First-principles data

| formula | space group | case | theory | result |
|---|---|---|---|---|
| MgIrGa | I4mm | +1% biaxial strain in the (001) plane | r2SCAN | density of states within about 0.2 eV of the Fermi level 0.396 states/eV per atom; mean Fermi velocity 3.437 10⁵ m/s; energy relative to the unstrained cell 2.201 meV/atom; mean in-plane stress, positive in tension 2.168 GPa |
| rock salt TiC | Fm3̄m | +1.5% axial strain in the [001] direction | PBEsol+DMFT | largest lasting moment of a d shell in the paramagnet 0.000 μB; largest instantaneous moment of a d shell 1.484 μB; mass enhancement of the quasiparticles 1.039 |